With PBEsol on HSE06 geometries, we obtain for P replacing O (PO) in c-In₂O₃ (charge +2, spin 1/2, about C1 symmetry, nucleus: O with 4 In at 2.13 to 2.25 Å, 2.95 Å from the atom with the most spin) (remark: this charge is never the stable one) a ¹⁷O hyperfine coupling (A_xx + A_yy + A_zz)/3 of -9.65 MHz, an anisotropic ¹⁷O hyperfine coupling constant b (A∥ = a + 2b) of -8.44 MHz, a C_Q(¹⁷O) of 1.83 MHz and a spin density integrated over the atom's Voronoi cell of 0.054 electrons. With DFT-HSE06, we obtain for an O–Ti defect pair (Oᵢ–Ti_Hf) in monoclinic HfO₂ (charge +1, spin 1/2, about C1 symmetry, nucleus: O with 3 Hf at 2.04 to 2.13 Å and 1 O at 2.33 Å, 2.33 Å from the atom with the most spin) a ¹⁷O hyperfine coupling (A_xx + A_yy + A_zz)/3 of -20.9 MHz, an anisotropic ¹⁷O hyperfine coupling constant b (A∥ = a + 2b) of -14.6 MHz, a C_Q(¹⁷O) of 1.01 MHz, a η_Q of 0.23, a spin density integrated over the atom's Voronoi cell of 0.082 electrons and a l = 0 projected spin population in the atom's PAW sphere of 0.003 electrons. With r²SCAN on HSE06 geometries, we obtain for a H–Sc defect pair (Hᵢ–Sc_Zr) in monoclinic ZrO₂ in #14 (charge -1, spin 1/2, about C1 symmetry, nucleus: O with 1 H at 0.98 Å, 1 Sc at 2.14 Å and 2 Zr at 2.22 to 2.24 Å, 2.22 Å from the atom with the most spin) (remark: this charge is never the stable one; in a test radical the isotropic part was over 25% off the all-electron value) a ¹⁷O hyperfine coupling (A_xx + A_yy + A_zz)/3 of -5.03 MHz and an anisotropic ¹⁷O hyperfine coupling constant b (A∥ = a + 2b) of -3.36 MHz. Calculations on Hg replacing Si (HgSi) in α-quartz SiO₂ (charge -1, spin 1/2, about C2 symmetry, nucleus: O with 1 Si at 1.59 Å and 1 Hg at 1.98 Å, 1.98 Å from the atom with the most spin, mean of 2 alike) with DFT-HSE06 yield a ¹⁷O hyperfine coupling (A_xx + A_yy + A_zz)/3 of -13.5 MHz, an anisotropic ¹⁷O hyperfine coupling constant b (A∥ = a + 2b) of -22.3 MHz, a C_Q(¹⁷O) of -6.46 MHz, a η_Q of 0.58, a spin density integrated over the atom's Voronoi cell of 0.125 electrons and a l = 0 projected spin population in the atom's PAW sphere of 0.003 electrons. With PBEsol on HSE06 geometries, we obtain for a S–N defect pair (SO–NO) in zinc oxide (ZnO) (charge +2, spin 1/2, about C1 symmetry, nucleus: O with 4 Zn at 1.95 to 2.00 Å, 3.85 Å from the atom with the most spin) a ¹⁷O hyperfine coupling (A_xx + A_yy + A_zz)/3 of -11.8 MHz, an anisotropic ¹⁷O hyperfine coupling constant b (A∥ = a + 2b) of -8.24 MHz, a C_Q(¹⁷O) of -0.97 MHz and a spin density integrated over the atom's Voronoi cell of 0.053 electrons. With DD-PBE0 on HSE06 geometries, we obtain for F on O's site next to Sr on Hf's site in HfZrO4 in Pc (polar orthorhombic phase, Hf and Zr in alternate (001) planes, charge 0, spin 1/2, on the O site with 2 Hf and 1 Zr at a mean 2.11 Å, about C1 symmetry, nucleus: O with 2 Hf at 2.05 to 2.13 Å and 1 Zr at 2.17 Å, 2.71 Å from the atom with the most spin) (remark: this charge is never the stable one; the defect's images may have set the spin's place) a ¹⁷O hyperfine coupling (A_xx + A_yy + A_zz)/3 of -4.79 MHz, an anisotropic ¹⁷O hyperfine coupling constant b (A∥ = a + 2b) of -5.52 MHz, a C_Q(¹⁷O) of 1.08 MHz and a spin density integrated over the atom's Voronoi cell of 0.031 electrons. With DFT-HSE06, we obtain for Na on Mg's site next to Ti on Mg's site in MgO in Fm-3m (charge -1, spin 1, about C2v symmetry, nucleus: O with 6 Mg at 2.10 to 2.11 Å, 4.72 Å from the atom with the most spin, mean of 4 alike) a ¹⁷O hyperfine coupling (A_xx + A_yy + A_zz)/3 of -0.33 MHz, an anisotropic ¹⁷O hyperfine coupling constant b (A∥ = a + 2b) of -0.12 MHz, a C_Q(¹⁷O) of 0.07 MHz and a spin density integrated over the atom's Voronoi cell of 0.001 electrons. With DFT-HSE06, we obtain for Mn replacing Ti (MnTi) in anatase (TiO₂) (charge +1, spin 2, about Cs symmetry, nucleus: O with 1 Mn at 1.88 Å and 2 Ti at 1.95 to 2.02 Å, 1.88 Å from the atom with the most spin, mean of 2 alike) (remark: a lower, rearranged state exists; a state with opposed spins is lower; the ground state is unsure) a ¹⁷O hyperfine coupling (A_xx + A_yy + A_zz)/3 of -2.91 MHz, an anisotropic ¹⁷O hyperfine coupling constant b (A∥ = a + 2b) of -3.72 MHz, a C_Q(¹⁷O) of -3.63 MHz, a η_Q of 0.09, a spin density integrated over the atom's Voronoi cell of 0.077 electrons and a l = 0 projected spin population in the atom's PAW sphere of 0.002 electrons.